Simulation summary

Calculations on BrCl2Rb3 (P-3m1, No. 164) with DFT-LDA yield a formation energy from the elements of -2.08 eV atom⁻¹. With MACE-MPA-0 (machine-learned potential), we obtain for CoHf3Ni2Si3 (P3m1, No. 156) a formation energy from the elements of -0.44 eV atom⁻¹. With PET-OMat-S (machine-learned potential), we obtain for MnGe7SeTe7 (Cm) a formation energy from the elements of -0.11 eV atom⁻¹. Calculations on hexagonal Mn3Sn (P63/mmc) with DFT-LDA (remark: doubtful: it includes the strain energy of another functional's geometry) yield a formation energy from the elements of 0.43 eV atom⁻¹. With WC, we obtain for BaAg2SiS3Se (Cmm2) a formation energy from the elements of -0.97 eV atom⁻¹. Calculations on AuO7ScV2 (C2, No. 5) with HSE06 hybrid DFT yield a formation energy from the elements of -2.37 eV atom⁻¹. With PET-OMat-S (machine-learned potential), we obtain for Hf2S8TiV (P-3m1, No. 164) (remark: doubtful: it includes the strain energy of another functional's geometry) a formation energy from the elements of -1.27 eV atom⁻¹. With DFT (PBEsol), we obtain for AsO8Sc2V (I-4, No. 82) a formation energy from the elements of -2.65 eV atom⁻¹. With DFT (PBEsol), we obtain for Ga2NiTa (P4/mmm, No. 123) a formation energy from the elements of -0.29 eV atom⁻¹. Calculations on PtRe2Se2Te4 (P-6m2, No. 187) with rev-vdW-DF2 yield a formation energy from the elements of 0.17 eV atom⁻¹. Calculations on Hg6S2SeTe3 (P3m1, No. 156) with DFT (PBEsol) yield a formation energy from the elements of -0.17 eV atom⁻¹. Calculations on AgGaSe3Zn (Cm, No. 8) with HSE06 hybrid DFT yield a formation energy from the elements of -0.66 eV atom⁻¹.